Simulation summary

We ran PBE segregation energy in McLean's isotherm on Ag–0.12% Sb with a grain size of 80 nm and Σ5(100) twist grain boundaries and found that its solute remaining in the grains is 0.120 at%.